Crystal; Space group; Case; Theory; Remark; Result
CrCoSi (chromium cobalt silicide); Pnma, No. 62; (100) surface plane, outermost layer Cr, subsurface Co; r²SCAN; -; γ_surf 2.6 J m-2
4H-carborundum; -; C vacancy complexed with a Mg-for-Si substitution; HSE06; shallow levels aren't counted; "highest charge state in which the defect is stable 1 e; lowest stable charge state -2 e"
Mg8ZnN6; P63/mcm; (10-10) surface, ending in Mg3N2 over Mg2ZnN2; r²SCAN; -; γ_surf 1.5 J m-2
ZnSe; -; In migration by the interstitial mechanism, zinc-blende, charge +3; r²SCAN; this method missed its lab check; Em (3D) 1.70 eV